Simulation summary

DFT-PBEsol gives Cs2H2FBr3 [Fmm2] a lowest ω_opt(Γ) (< 0 if imaginary) of -33.45 cm-1, a mean high-frequency relative permittivity of 2.652 and a mean long-wavelength refractive index of 1.629.
DFT-HSE06 gives PtPN [P213] a volume of 12.0 A^3/atom.
DFT-r2SCAN predicts that KLi2SeCl [I4mm] has an orientationally averaged effective hole mass (harmonic average) of 1.549 m_0.
DFT (LDA) gives CsScCdF6 [P312] (remark: doubtful) an orientationally averaged effective hole mass (harmonic average) of 6.264 m_0.
DFT (LDA) gives Cd3HgSTe3 [Pm] a volume of 31.2 A^3/atom.
DFT-PBEsol gives CaIn2SnO6 [R3] (pressure: 6 GPa) a volume of 12.5 A^3/atom.
DFT-HSE06 gives Ga2AlB2P5 [Cm] a computed E_g (direct) of 1.149 eV.
PET-OMat-S (machine-learned potential) gives LiCuIn2Te4 [I-42m] a second-order elastic constant C44 of 20.60 GPa, a polycrystalline Poisson's ratio ν (Hill average) of 0.300, a longitudinal sound velocity v_l (polycrystalline) of 3.168 km/s, a transverse sound velocity v_t of the polycrystalline aggregate of 1.693 km/s and a θ_D from elastic constants of 176.6 K.
r2SCAN+D3(BJ) gives SrN3F [P21/m] a low-frequency dielectric constant of 7.0.
DFT-PBEsol predicts that SrSnN2 [I-42d] (constrained to the CaSnN2 lattice) (remark: without LO-TO splitting) has a top zone-centre optical mode of 731 cm-1.
DFT-HSE06 predicts that Ca2RuGa3 [R-3m] has a N(E) within ~0.2 eV of E_F of 0.399 states/eV per atom.
LDA (VWN) gives Ni2AlGa [P4/mmm] (constrained to the Pd2AlGa lattice) a computed bandgap energy of 0.00 eV.
SevenNet-l3i5 (machine-learned potential) predicts that LaLi5F8 [I-4m2] has an E_f of -3.25 eV/atom.
CAM-B3LYP gives CdSnAsSb [I212121] a volume of 31.4 A^3/atom.
rVV10 predicts that GeSe [P3m1] (constrained to the GeS lattice) has a computed bandgap energy of 0.00 eV. In experiments on unstrained GeSe (orthorhombic distorted rocksalt, Pnma), the band gap is 1.1 eV.
AM05 gives MgFeF6 [R-3] (remark: doubtful) an E_f of -2.50 eV/atom.
r2SCAN+rVV10 predicts that MgSnTe2 [R-3m] has a N(E) within ~0.2 eV of E_F of 0.017 states/eV per atom.
DD-PBE0 gives MgZnTl2F6 [Fm-3m] a computed bandgap energy of 6.29 eV.
DFT-r2SCAN predicts that zinc-blende BeS ((001) biaxial strain, ε = -1.5%) has a ΔE vs. the undeformed cell of 3.831 meV per atom and a mean in-plane stress σ_∥ (positive = tensile) of -2.805 GPa.
DFT-HSE06 gives SrAg2GaSn [C2] a volume of 23.9 A^3/atom.
DFT-r2SCAN gives NbRu3Si2 [P4/mmm] a ρ_0λ along c of 32.22 10⁻¹⁶ Ω m².
r2SCAN+rVV10 predicts that V4C3O [Cmmm] has a N(E) within ~0.2 eV of E_F of 0.457 states/eV per atom.
AM05 predicts that In2Ga2AlAs3P2 [Cm] (remark: doubtful: it includes the strain energy of another functional's geometry) has a formation energy referenced to the Imm2 phases of In2Ga2AlP5 and In2Ga2AlAs5 of 6.729 meV per atom.
GAM gives HfPd2Si [P63/mmc] a N(E) within ~0.2 eV of E_F of 0.624 states/eV per atom.
PET-MAD-S 1.6 (machine-learned potential) predicts that K2SF6 [Fm-3m] has a K_0 of 23 GPa.
DFT-PBEsol predicts that Cs2CaCdP2 [P-4m2] has an orientationally averaged effective hole mass (harmonic average) of 0.906 m_0, a Hill shear modulus of 15.79 GPa, an E_Hill of 39.10 GPa, a second-order elastic constant C11 of 55.97 GPa and a second-order elastic constant C12 of 15.13 GPa.
DFT-HSE06 predicts that SiGe [Fmmm] ((001) biaxial strain, ε = -0.5%) has a computed E_g (direct) of 0.766 eV.
SOGGA gives LaLuO3 [P-6m2] a second-order elastic constant C13 of 54.16 GPa, a second-order elastic constant C33 of 335.2 GPa, a second-order elastic constant C44 of 32.90 GPa, a polycrystalline Poisson's ratio ν (Hill average) of 0.340, a longitudinal sound velocity v_l (polycrystalline) of 5.157 km/s and a transverse sound velocity v_t of the polycrystalline aggregate of 2.538 km/s.
PET-OMAD-S (machine-learned potential) predicts that Mg4SnSe2Te3 [R3m] (remark: without LO-TO splitting) has a top zone-centre optical mode of 282 cm-1.
SOGGA predicts that TaSe2 [R-3m] (+3.38% shear strain between [1-100] and [11-20]) has a N(E) within ~0.2 eV of E_F of 0.556 states/eV per atom and a mean carrier speed at the Fermi energy of 4.927 10⁵ m/s.
DFT-HSE06 predicts that L21 VMn2Si (pressure: 7.5 GPa) (remark: without LO-TO splitting) has a top zone-centre optical mode of 401 cm-1.
DFT-PBEsol gives Be4HgS5 [R3m] a computed bandgap energy of 1.11 eV.